Calculated properties

## HfZrN2 in P4/mmm, -0.8% biaxial strain in the (001) plane
DFT (PBE) results
atomic volume: 11.9 Å³/atom

## yttrium tantalate in P-4m2
DFT (PBEsol) results
remark: without LO-TO splitting
highest optical phonon frequency at Γ: 664 cm⁻¹
measured: YTaO4 (M fergusonite (monoclinic)): highest zone-centre phonon = 825 cm⁻¹ (Raman-active modes only, Raman spectroscopy)